First-principles data

compound	space group	case	theory	remark	ΔE_sub [eV]
willemite-II Si3N4	I-43d	S substituting for N, 1 in 16	MACE-MPA-0 (machine-learned potential)	-	3.23
rhombohedral Li₂Cr₃TeO₈	R-3m, no. 166	Mn-for-Cr substitution (MnCr), substituted fraction x = 1/6	GGA-PBEsol	-	0.92
rhombohedral Mg₂GaAl₃O₈ (magnesium gallium aluminum oxide)	R-3m, no. 166	Ge-for-Al substitution (GeAl), substituted fraction x = 1/6	GGA-PBE	doubtful: it includes the strain energy of another functional's geometry	5.71
GaB5P3As3	P3m1	Zn substituting for B (site 3 of 5), 1 in 15	LDA	doubtful: it includes the strain energy of another functional's geometry	0.56